First-principles data

- c-boron monophosphide, (111) in-plane biaxial strain of -3.6%, no out-of-plane cell relaxation: GW (G₀W₀@PBE) calculated bandgap 1.63 eV [experimental value: unstrained BP (adamantine, F-43m): band gap = 2.0 eV (300 K)]
- TiSnO₄ (titanium tin oxide) (I4̄m2), (001) plane strained biaxially by +3%: DFT (PBEsol) energy relative to the unstrained structure 15.70 meV per atom, mean in-plane normal stress in the tension-positive convention 6.674 GPa
- Y₂BiO₂ (yttrium bismuth oxide) (I4/mmm), uniaxial strain ∥ [100]: +1.5%: mBEEF (remark: doubtful) energy relative to the unstrained structure 0.656 meV per atom
- HgZn4SSe4 (I-4m2): DFT (r2SCAN) volume per atom 23.3 A^3/atom
- ordered MgZn₀.₅Cd₀.₅HfO₄ (Imm2), at the lattice parameters of Mg₂ZnCdPt₂O₈: PBE0 calculated bandgap 5.68 eV
- K₃BiF₆ (potassium bismuth fluoride) (R3): DFT (PBEsol) ε∞ (isotropic average) 2.189, n_avg (long-wavelength limit, mean over directions) 1.480, Δn (ne − no) -0.016
- Au₄AgIn intermetallic (C2/m): DFT (r2SCAN) volume per atom 18.1 A^3/atom
- alpha-AuTi: MS-PBEl ΔHf -0.54 eV/atom
- SbInS₃ (R3c): DFT (PBEsol) single-crystal elastic constant C44 8.60 GPa
- A15 PtTi₃, (111) plane strained biaxially by +1%: PET-OMAD-S (machine-learned potential) lowest zone-centre optic mode frequency (negative when imaginary) 119.4 cm⁻¹
- ordered In₀.₇₅Ga₀.₂₅ (Pm3̄m): hybrid DFT (HSE06) (remark: doubtful: it includes the strain energy of another functional's geometry) ΔHf 0.05 eV/atom
- ordered Cd₀.₅Zn₀.₅S (R3m): DFT (PBEsol) (remark: doubtful) lattice thermal conductivity (κxx + κyy + κzz)/3 at 300 K 7.490 W/m-K, c-axis lattice thermal conductivity at 300 K 5.832 W/m-K, average lattice thermal conductivity of the isotopically pure crystal at 300 K 7.758 W/m-K
- Sn3PbTe4 (Pm-3m): r²SCAN+rVV10 (remark: doubtful: it includes the strain energy of another functional's geometry) ΔHf -0.33 eV/atom
- V₅RuGa₂ intermetallic (P4̄m2): PET-OMAD-S (machine-learned potential) single-crystal elastic constant C44 68.48 GPa, Poisson's ratio (Voigt–Reuss–Hill average) 0.308, longitudinal acoustic velocity (polycrystalline average) 6.098 km s⁻¹, transverse acoustic velocity vT in polycrystalline form 3.210 km s⁻¹, ΘD (elastic) 453.4 K
- silver plumbite (Ag₂PbO₂) (C2/c): SCAN+rVV10 calculated min. direct gap 1.757 eV
- W₂IrCu intermetallic (Fmmm): hybrid DFT (HSE06) density of states within about 0.4 eV of the Fermi energy 0.668 states/eV per atom